{"formula": "InMn2N", "sg": "No. 139", "xc": "DFT-r2SCAN", "shear modulus [GPa]": 45, "Young's modulus [GPa]": 114}
{"formula": "CrGaK3N4", "sg": "No. 52", "xc": "DFT-r2SCAN", "shear modulus [GPa]": 23, "Young's modulus [GPa]": 59}